Computed values

At the DFT (PBEsol) level, a (101̄0)-oriented ZrCrGe surface (space group No. 189) (d_slab = 5.8 Å) shows a density of states within about 0.2 eV of the Fermi level of 0.928 states/eV per atom, a spin polarisation near the Fermi level of -15.07 % and a largest spin moment on one atom of 2.597 μB.
At the DFT (r2SCAN) level, a (110)-oriented film of Mg₃Ir₂Ag (around 11 Å in thickness, indices relative to the ordered structure's axes, outermost Ag exchanged for Pd) shows a density of states within about 0.2 eV of the Fermi level of 0.418 states/eV per atom.
At the DFT (r2SCAN) level, v_{V}⁰ (site 1 of 2) in V₄AuCuC₂ (space group No. 187) (32-atom host supercell) shows a mean outward shift of the defect site's first shell of neighbours of 0.043 Å and a largest shift of a host atom of 0.141 Å.
At the DFT (PBEsol) level, TaN (space group P63/mmc) shows a density of states within about 0.4 eV of the Fermi level of 0.178 states/eV per atom.
At the DFT (PBEsol) level, Bi3CuGeSe7 (space group P63) shows a formation energy of -0.28 eV/atom.
According to DFT (PBEsol), a neutral S-on-Ge antisite (site 3 of 5) in SnGe5SSe5 (space group Pm) (24-atom cell, from the pure elements) (remark: doubtful: it relaxed to a cell whose proportions differ from the given one's by over 8%) has a formation energy of 1.47 eV.
At the PBEsol+DMFT level, TiV2MoO10 (space group P4) shows a largest lasting moment of a d shell in the paramagnet of 0.016 μB and a largest instantaneous moment of a d shell of 1.194 μB.
According to hybrid DFT (HSE06), Na₃Sr₃P₂Sb (space group No. 189) has a hole mass (harmonic mean over directions) of 0.391 m_e.